DFT results

Task: estimate the PET-MAD, on structures that it relaxed and DFT didn't result for the (101) surface of PtSi2 (Pnnm) (remark: on (101), next to Pt and Si).
Answer: dissociative adsorption energy of H2 with fragments on neighboring sites, relaxed and evaluated with a machine-learned potential -0.05 eV

Q: What does PET-MAD, on structures that it relaxed and DFT didn't give for a (0001)-oriented surface of Co2Ir3 (No. 166) (remark: on (0001), next to Ir)?
A: The dissociative adsorption energy of H2 with fragments on neighboring sites, relaxed and evaluated with a machine-learned potential is -0.72 eV.

Task: estimate the PET-MAD, on structures that it relaxed and DFT didn't result for a (101)-oriented surface of Sr5Cu2O8 (No. 139) (remark: on (101), next to O and Sr).
Answer: dissociative adsorption energy of H2 with fragments on neighboring sites, relaxed and evaluated with a machine-learned potential -0.43 eV

Q: What does PET-MAD, on structures that it relaxed and DFT didn't give for a (10-10)-oriented surface of V2GaN MAX phase (remark: on (10−10), next to Ga and V)?
A: The dissociative adsorption energy of H2 with fragments on neighboring sites, relaxed and evaluated with a machine-learned potential is -0.27 eV.